DFT results

Formula; System; Method; Remark; Minimum segregation energy over all sites, relative to a substitutional site in bulk Mo (negative if bound) [eV]
Ti at the Σ9 (114)[1-10] symmetric tilt grain boundary in bcc Mo; one solute atom per 0.84 nm²; r2SCAN meta-GGA; this method missed its lab check; -0.26
W at the Mo(110)/TiN(111) coincidence interface with Ti-terminated TiN; solute coverage 1 atom per 0.98 nm², 14:13 coincidence cell, 0.8° rotation, TiN strained 0.2% and -2.7%; RPBE; "not checked against measurements; an idealized interface, with no sites tried inside the TiN"; 0.01